When WSiC<sub>2</sub> (space group P3m1) is calculated with PET-OMat-S (machine-learned potential), the softest optical mode frequency at q = 0 (negative if unstable) is 44.97 cm-1.
When Al<sub>3</sub>P<sub>2</sub>As (space group P3m1) is calculated with PBE, the softest optical mode frequency at q = 0 (negative if unstable) is 78.79 cm-1 and the orientationally averaged electronic relative permittivity ε<sub>r</sub>,∞ is 8.567.
When a free-standing 2D crystal of Sb<sub>2</sub>SeTe<sub>2</sub> (strained -0.5% along both in-plane axes) is calculated with SevenNet-l3i5 (machine-learned potential), the softest optical mode frequency at q = 0 (negative if unstable) is 31.06 cm-1.
In the lab, LiAlO2 (orthorhombic, Pna21) shows a refractive index of 1.615 (at 589 nm, greatest principal value). We ran r2SCAN on α-LiAlO2 (space group R-3m) and found that its softest optical mode frequency at q = 0 (negative if unstable) is 258.0 cm-1, its orientationally averaged electronic relative permittivity ε<sub>r</sub>,∞ is 2.910, its long-wavelength index of refraction (isotropic average) is 1.706 and its signed birefringence (n<sub>ε</sub> − n<sub>ω</sub>) is -0.048.
We ran PET-OMat-S (machine-learned potential) on InBi (indium bismuthide) (space group P4/nmm) (under uniaxial strain of +2.4% in the [001] direction) and found that its softest optical mode frequency at q = 0 (negative if unstable) is 31.82 cm-1.
We ran PBE on TiGe (space group P6<sub>3</sub>/mmc) and found that its softest optical mode frequency at q = 0 (negative if unstable) is 102.3 cm-1.
When BaCaSn2O6 (space group P4/mmm) is calculated with LDA, the softest optical mode frequency at q = 0 (negative if unstable) is -134.9 cm-1.
We ran PBE on CaCdAsI (space group Pmm2) and found that its softest optical mode frequency at q = 0 (negative if unstable) is 31.93 cm-1.
When HfZrN (space group Cmmm) (+2% axial strain along [010] at fixed cross-section) is calculated with PBEsol, the softest optical mode frequency at q = 0 (negative if unstable) is 25.00 cm-1.
We ran PBEsol on Mg<sub>2</sub>ZnO<sub>3</sub> (space group P-3m1) ((0001) plane strained biaxially by -0.75%) and found that its softest optical mode frequency at q = 0 (negative if unstable) is 144.9 cm-1, its orientationally averaged electronic relative permittivity ε<sub>r</sub>,∞ is 3.697, its long-wavelength index of refraction (isotropic average) is 1.923 and its signed birefringence (n<sub>ε</sub> − n<sub>ω</sub>) is -0.016.
When PbCdTe<sub>2</sub> (space group C2/m) is calculated with PBE, the softest optical mode frequency at q = 0 (negative if unstable) is 40.42 cm-1.
We ran PBE+D3(BJ) on HfSSe (space group P3m1) (-1% uniaxial strain along [11-20]) and found that its softest optical mode frequency at q = 0 (negative if unstable) is 110.8 cm-1.
We ran PET-OMat-S (machine-learned potential) on CdCrTe2 (space group R3m) and found that its softest optical mode frequency at q = 0 (negative if unstable) is 31.36 cm-1.
When SnSi5C6 (space group P3m1) is calculated with MACE-MPA-0 (machine-learned potential), the softest optical mode frequency at q = 0 (negative if unstable) is 85.24 cm-1.
We ran PBE on MnIn<sub>2</sub>O<sub>4</sub> (space group Fd-3m) ((001) plane strained biaxially by -0.75%) and found that its softest optical mode frequency at q = 0 (negative if unstable) is 77.84 cm-1.
We ran PET-OMat-S (machine-learned potential) on K<sub>4</sub>CrPtF<sub>12</sub> (space group R-3m) and found that its softest optical mode frequency at q = 0 (negative if unstable) is -41.92 cm-1.
We ran PET-MAD-S 1.6 (machine-learned potential) on Ba<sub>2</sub>SbI (space group P4/mmm) and found that its softest optical mode frequency at q = 0 (negative if unstable) is 28.81 cm-1.
When Bi<sub>2</sub>Te<sub>3</sub> (bismuth telluride) (space group R-3m) ((0001) plane strained biaxially by -1.6%) is calculated with PBE+D3(BJ), the softest optical mode frequency at q = 0 (negative if unstable) is 42.15 cm-1.
We ran PET-OMat-S (machine-learned potential) on MnCu<sub>3</sub> (space group P4/mmm) (remark: not the ground state) and found that its softest optical mode frequency at q = 0 (negative if unstable) is 130.2 cm-1.
When InBiS<sub>2</sub> (space group P3m1) is calculated with PBE, the softest optical mode frequency at q = 0 (negative if unstable) is 35.07 cm-1.
We ran PBEsol on Li2PdIn (space group F-43m) (on the lattice of Li2PdAl) and found that its softest optical mode frequency at q = 0 (negative if unstable) is 192.9 cm-1.
We ran MACE-MPA-0 (machine-learned potential) on a free-standing 2D crystal of MoSeTe (strained +1.2% along both in-plane axes) and found that its softest optical mode frequency at q = 0 (negative if unstable) is 126.3 cm-1.
We ran PET-MAD-S 1.6 (machine-learned potential) on B<sub>2</sub>NP (space group R3m) (+2% biaxial strain in (0001), no Poisson relaxation) and found that its softest optical mode frequency at q = 0 (negative if unstable) is 310.1 cm-1.
We ran PBEsol on Na3InF6 (space group Fm-3m) and found that its softest optical mode frequency at q = 0 (negative if unstable) is -131.9 cm-1.